Computed values

| compound | space group | theory | result |
|---|---|---|---|
| WO<sub>2</sub> | P4<sub>2</sub>/mnm, no. 136 | r2SCAN+U | resistivity times mean free path along worst axis 226 ×10⁻¹⁶ Ω m²; spin polarisation of current 100 % |
| Sr<sub>2</sub>AgIn<sub>6</sub> | C2/m, no. 12 | DFT (r2SCAN) | resistivity times mean free path along worst axis 22.4 ×10⁻¹⁶ Ω m² |